Computed values

Q: What does mTASK give for F4SbTl (C2) (remark: doubtful)?
A: The reciprocal of the direction-averaged inverse hole effective mass is 1.979 m_0.

Task: estimate the DFT-PBEsol result for As2Be (C2/c) (-0.8% isotropic strain within the (001) plane).
Answer: theoretical direct band gap 0.303 eV

Task: estimate the DFT-PBEsol result for SrNiO2 (Cmcm).
Answer: formation enthalpy -1.69 eV/atom

Task: estimate the hybrid DFT (HSE06) result for AlCu2Mo (P4/mmm).
Answer: DOS within ~0.2 eV of EF 0.214 states/eV per atom, Fermi velocity averaged over the Fermi surface 8.189 10⁵ m/s, G_VRH 86.13 GPa, VRH Young's modulus 221.5 GPa, single-crystal elastic constant C11 281.6 GPa and single-crystal elastic constant C12 111.8 GPa

Task: estimate the hybrid DFT (HSE06) result for F6HgIr (R-3).
Answer: formation enthalpy -1.58 eV/atom

Q: What does Stillinger-Weber (force field) give for Cd3S2Te2Zn (R3m) (-1% isotropic strain within the (0001) plane)?
A: The atomic volume is 27.4 Å3/atom.

Q: What does DFT (r2SCAN) give for MnNi5RhTa (Pmmm) (under uniaxial strain of +1.6% in the [010] direction)?
A: The net spin moment is 0.68 μ_B/atom.

Task: estimate the SevenNet-0 (machine-learned potential) result for GaTaW2 (Ama2) (remark: without LO-TO splitting).
Answer: highest optical phonon frequency at Γ 222 1/cm